Simulation summary

triclinic C18H34N4NiO14 (P-1) by r²SCAN+rVV10 -> saturation magnetic polarisation J_s 0.038 T
tetragonal Nb8Mn (I4/mmm) by r2SCAN meta-GGA -> saturation magnetic polarisation J_s 0.13 T, spin polarization at E_F -20 %
FePaMoO6 (P-31c) by r²SCAN+U -> saturation magnetic polarisation J_s 0.32 T
orthorhombic Mn2PuO6 (Pnnm) by r²SCAN+U -> saturation magnetic polarisation J_s 1.05 T
triclinic Cu3MgV4O14 (P1) by r²SCAN+U -> saturation magnetic polarisation J_s 0.040 T
tetragonal Cs4PaSe4 (I-42m) by r²SCAN+rVV10 -> saturation magnetic polarisation J_s 0.029 T
monoclinic FeNiPt (Cm) by r2SCAN meta-GGA -> saturation magnetic polarisation J_s 1.30 T, spin polarization at E_F -59 %
Y7Ru2Te2 (Imm2) by r2SCAN meta-GGA -> saturation magnetic polarisation J_s 0.066 T, spin polarization at E_F -17 %
tetragonal Ni5Cu2Ga (I4/mmm) by r2SCAN meta-GGA -> saturation magnetic polarisation J_s 0.23 T, spin polarization at E_F -29 %
cubic Cs2RbPuF6 (Fm-3m) by r²SCAN+U -> saturation magnetic polarisation J_s 0.24 T
Mn3Pd12Bi (P4/mmm) by r2SCAN meta-GGA -> saturation magnetic polarisation J_s 0.70 T, spin polarization at E_F -41 %
monoclinic Mg2Mn3VS8 (C2/m) by r2SCAN meta-GGA -> saturation magnetic polarisation J_s 0.26 T
V2NiPt8 (Immm) by r2SCAN meta-GGA -> saturation magnetic polarisation J_s 0.048 T, spin polarization at E_F -12 %
triclinic C10H10MnN8O6 (P-1) by r²SCAN+rVV10 -> saturation magnetic polarisation J_s 0.17 T
monoclinic TlIn2NpCl6 (C2/m) by r²SCAN+U -> saturation magnetic polarisation J_s 0.13 T
tetragonal Co4Ni5 (I4/mmm) by r2SCAN meta-GGA -> saturation magnetic polarisation J_s 1.33 T, spin polarization at E_F -73 %
rhombohedral BaSrMgRh (R3m) by r²SCAN+rVV10 -> saturation magnetic polarisation J_s 0.044 T, spin polarization at E_F -15 %
Cr2GeVTe6 (R3) by r²SCAN+rVV10 -> saturation magnetic polarisation J_s 0.33 T, spin polarization at E_F 57 %
Ti2Te3 (C2/m) by r2SCAN meta-GGA -> saturation magnetic polarisation J_s 0.18 T, spin polarization at E_F 84 %
rhombohedral V3Fe4Zn (R-3m) by r2SCAN meta-GGA -> saturation magnetic polarisation J_s 0.55 T, spin polarization at E_F -18 %
orthorhombic Nb12AuGa3 (Pmmm) by r2SCAN meta-GGA -> saturation magnetic polarisation J_s 0.037 T, spin polarization at E_F 2 %
monoclinic MnNpBr5 (C2/c) by r²SCAN+U -> saturation magnetic polarisation J_s 0.39 T
tetragonal Sc8Zn (I4/mmm) by r2SCAN meta-GGA -> saturation magnetic polarisation J_s 0.16 T, spin polarization at E_F 26 %
monoclinic Y2CuSn (P2_1/m) by r2SCAN meta-GGA -> saturation magnetic polarisation J_s 0.10 T, spin polarization at E_F 46 %
rhombohedral La2Ni16Zn (R3m) by r2SCAN meta-GGA -> saturation magnetic polarisation J_s 0.34 T, spin polarization at E_F -66 %
monoclinic CaAl3AmO7 (P2_1) by r2SCAN meta-GGA -> saturation magnetic polarisation J_s 0.46 T
Y3Cu3Zn (C2/m) by r2SCAN meta-GGA -> saturation magnetic polarisation J_s 0.018 T, spin polarization at E_F 1 %
monoclinic Cs4PuF10 (C2/m) by r²SCAN+U -> saturation magnetic polarisation J_s 0.14 T
orthorhombic Nb6Cr5Al (Immm) by r2SCAN meta-GGA -> saturation magnetic polarisation J_s 0.10 T, spin polarization at E_F -36 %
monoclinic BaCu2MnBr8 (C2/m) by r²SCAN+U+rVV10 -> saturation magnetic polarisation J_s 0.098 T
VCr2Ru (F-43m) by r2SCAN meta-GGA -> saturation magnetic polarisation J_s 0.23 T, spin polarization at E_F 83 %
trigonal Ce2PI2 (P-3m1) by r²SCAN+rVV10 -> saturation magnetic polarisation J_s 0.15 T, spin polarization at E_F 28 %